* beta-Si3N4, C_{N}, N position 2c on the triad axis, defect charge -1, n_defect = 1 × 10²⁰ cm⁻³, carrier–phonon scattering omitted: PBEsol (partly with r²SCAN force constants) + T-matrix and Boltzmann transport (remark: the same calculation in r2SCAN missed its lab check on dopants that give free carriers; the defect's scattering is probably a little low; the change in the bonds probably reaches beyond the atoms calculated; this method makes the pure crystal's conductivity far too high) average inverse relaxation time for phonon-defect scattering at 2 THz (force-constant change ΔK only) 0.14 ns⁻¹, average inverse relaxation time for phonon-defect scattering at 3 THz (force-constant change ΔK only) 0.95 ns⁻¹, average inverse relaxation time for phonon-defect scattering at 4 THz (force-constant change ΔK only) 2.0 ns⁻¹, average inverse relaxation time for phonon-defect scattering at 6 THz (force-constant change ΔK only) 19 ns⁻¹, average inverse relaxation time for phonon-defect scattering at 8 THz (force-constant change ΔK only) 32 ns⁻¹, average inverse relaxation time for phonon-defect scattering at 12 THz (force-constant change ΔK only) 23 ns⁻¹
* polar Pca2₁ HfO2 containing Ca on 3.12% of cation sites together with compensating O-site vacancies on 1.56% of O sites, coherent with the (001) plane of the polar phase at -2% biaxial strain, in its own most stable orientation, one SQS supercell (Hf31CaO63): HSE06 on r²SCAN+rVV10 geometries (remark: not checked against measurements) theoretical band gap (counting any defect levels) 5.26 eV
* gas-phase dissociation Si(allyl)F3 → SiF3 + allyl: B2GP-PLYP-D3(BJ)//ωB97X-D3(BJ) (remark: not checked against measurements) BDE at 0 K 3.57 eV
* gaseous As(NCO)3, name: tris(isocyanato)arsine: ωB97M-V//ωB97X-D3(BJ) cation relaxation energy (E_relaxed − E_neutral geometry) -0.66 eV
* free-standing (100) slab of antipolar orthorhombic (Pbca) ZrO2 with 6 cation layers, hkl for a 10.1 × 5.3 × 5.1 Å cell, 2 O_ads (peroxo) per 27 Å² cell per side: r²SCAN+rVV10 (remark: not checked against measurements; the k-mesh can miss a band edge) two-surface average ionization energy (IE) 7.96 eV, electron affinity referenced to the mean vacuum level of the two surfaces 5.03 eV, theoretical band gap (counting any surface states) 2.92 eV
* the gas-phase reaction SnF4(NMe3) → SnF4 + NMe3: a collision-limit estimate on ωB97M-V//PBE0-D3(BJ) (remark: not checked against measurements) log₁₀ of the upper-bound high-pressure-limit rate coefficient in s⁻¹ at 200 °C 3.1, log₁₀ of the upper-bound high-pressure-limit rate coefficient in s⁻¹ at 300 °C 5.8, log₁₀ of the upper-bound high-pressure-limit rate coefficient in s⁻¹ at 400 °C 7.7
* amorphous SiO2 with 4.1 Si-CH3 per nm², one impact of a neutral 25 eV Ar atom, incident along the normal, aimed at a point 0.1 Å from the highest Si atom, on a line that passes 1.28 Å from H 1.7 Å above the top and 1.40 Å from C 0.8 Å above the top, slab at 0 K, at the moment of the greatest force on the projectile: r²SCAN molecular dynamics (remark: the total energy wasn't well conserved; one trajectory, not a mean; a learned potential made the glass) kinetic energy of the projectile 3.91 eV
* EtI adsorbed on Mo(110), with half a layer of O in threefold hollows (2×1), non-dissociative adsorption, θ = 0.89 nm⁻²: r²SCAN+rVV10 E_def(surface) 0.11 eV, adsorbate strain energy (distortion/interaction analysis) 0.01 eV, interaction energy (E_int) of the distorted fragments, adsorbate and surface -1.11 eV, ΔE_c,nl on adsorption (nonlocal dispersion term) -0.46 eV
* the aqueous cleavage of the Si-O bond of Si(CH3)(OH)2-OSi(OH)3 (a cluster model of a low-k organosilicate) by HF2⁻, 3 further explicit waters, etchant at 1 mol/L, associative path: LC-ωPBE-D3(BJ)/SMD//B3LYP-D4 (remark: this method missed its lab check; the change with temperature is unreliable) log10(k_Eyring/s⁻¹) per bond at 80 °C with 1 mol/L etchant 3.0
* the gas-phase ion-pair formation e⁻ + CF3CN → CF2CN⁺ + F⁻ + e⁻, parent molecule: trifluoroacetonitrile: B2GP-PLYP-D3(BJ)//ωB97X-D3(BJ) (remark: not checked against measurements) thermodynamic threshold energy at 0 K 11.04 eV
* reaction Ir(EtCp)(cod)* → Ir(cod)* + (EtCp)* on Ir(111) precovered with 1.2 (EtCp) per nm², 1.61 nm² cell, cod: 1,5-cyclooctadiene: harmonic transition-state theory on RPBE//rev-vdW-DF2 (remark: the barrier may be too high, as the path starts above the reactants' lowest state; any barrier to entering the layer is left out; the saddle is mainly another motion than the bond's breaking; may be too fast, as any rise to the separated fragments isn't counted) decadic logarithm of the reactive sticking coefficient at 300 °C in the absence of blocking by the layer -25.8
* gas-phase conversion of BCl3 to BCl2OCH3 via protonolysis by CH3OH with release of HCl: ωB97M-V//ωB97X-D3(BJ) transmission coefficient κ (Eckart tunneling, highest TS, 100 °C) 2.1, transmission coefficient κ (Eckart tunneling, highest TS, 200 °C) 1.6, transmission coefficient κ (Eckart tunneling, highest TS, 300 °C) 1.4, transmission coefficient κ (Eckart tunneling, highest TS, 400 °C) 1.3